Calculated properties

formula & case & functional & remark & result \\
\hline
bare (111)-oriented copper surface & Br atom (in Br3Si; bonded to Si, and to Cu of the surface; one of 2 alike) of reacted SiBr4 (split into Br3Si (on Cu) and Br (on Cu)), coverage 1.14 per nm² & PBEsol ΔSCF on r2SCAN+rVV10 geometries & not checked against measurements; other products may be lower & ΔBE(Br 3d5/2) vs. Br bonded to Si in SiBr$_4$(g) (adsorbate-free surface work function Φ added) -2.56 eV \\
surface-hydroxylated m-HfO$_2$(-111) (2.3 OH_t and 2.3 OH_br per nm²) & Br atom (in Br3Hf; bonded to Hf) of reacted HfBr4 (split into Br3Hf (on Hf and O) and Br (on Hf)), coverage 0.76 per nm² & r2SCAN ΔSCF on r2SCAN+rVV10 geometries & not checked against measurements; other products may be lower & Br 3d5/2 XPS chemical shift referenced to the Br atom bonded to Hf in the free HfBr$_4$ molecule -2.17 eV; Br 3d5/2 CLS in the initial-state approximation, relative to Br bonded to Hf in isolated HfBr$_4$ molecules -1.24 eV; Br 3d5/2 BE shift due to final-state effects, referenced to Br bound to Hf in HfBr$_4$ vapor -0.93 eV \\